Calculated properties

## C5La4Ru3 [C2/m]
r2SCAN results
number of 2p electrons per carbon atom in filled states: 3.1
mean energy of the filled carbon 2p states measured from the Fermi level: -4.45 eV